Calculated properties

Task: estimate the r2SCAN+rVV10 result for the reaction B(C2H5)2* → BH(C2H5)* + C2H4(g) (β-hydride elimination; the group's β H atom goes to the B atom that bore the alkyl) at the two atoms of one dimer (Ge-B(C2H5)2 and Ge-H) on otherwise H-covered Ge(001)-2×1 (2.56 nm² cell).
Answer: formed H-B bond length in the final state (FS) 1.20 Å